Simulation summary

PBE+D3(BJ) predicts that W3MoTe4Se4 [Pm, No. 6] has a mean Te–neighbor distance (3 nearest neighbors) of 2.762 Å and a mean Se–neighbor distance (3 nearest neighbors) of 2.570 Å.
DFT-PBEsol predicts that Bi2P2Te2S [P2/m, No. 10] has a mean Te–neighbor distance (3 nearest neighbors) of 2.823 Å and a mean S–neighbor distance (3 nearest neighbors) of 2.445 Å.
PBE+D3(BJ) predicts that W3MoSe4TeS3 [Pm, No. 6] has a mean Te–neighbor distance (3 nearest neighbors) of 2.706 Å and a mean S–neighbor distance (3 nearest neighbors) of 2.409 Å.
PBE+D3(BJ) gives Bi2Te2Se [P2/m, No. 10] a mean Te–neighbor distance (3 nearest neighbors) of 3.136 Å.
r2SCAN+D3(BJ) gives Ga4TeSe3 [Cm] a mean Te–neighbor distance (3 nearest neighbors) of 2.620 Å.
rev-vdW-DF2 gives SnGeSb4Te8 [Cm, No. 8] a mean Te–neighbor distance (3 nearest neighbors) of 3.035 Å.
r2SCAN+D3(BJ) gives ordered GaTe0.75S0.25 [Cm, No. 8] a mean Te–neighbor distance (3 nearest neighbors) of 2.644 Å.
DFT-r2SCAN predicts that PbMg5Te2Se4 [Cm] has a mean Te–neighbor distance (3 nearest neighbors) of 2.774 Å.
PBE+D3(BJ) gives ordered W0.75Mo0.25Te2 [Pm, No. 6] a mean Te–neighbor distance (3 nearest neighbors) of 2.761 Å.
r2SCAN+D3(BJ) gives VMo3Te2S6 [Pm, No. 6] a mean Te–neighbor distance (3 nearest neighbors) of 2.816 Å and a mean S–neighbor distance (3 nearest neighbors) of 2.392 Å.
PBE+D3(BJ) predicts that Bi4AsTe4Br [C2/m, No. 12] has a mean Te–neighbor distance (3 nearest neighbors) of 3.060 Å.
PBE+D3(BJ) predicts that Bi2InSbTe6 [Cm] has a mean Te–neighbor distance (3 nearest neighbors) of 3.059 Å.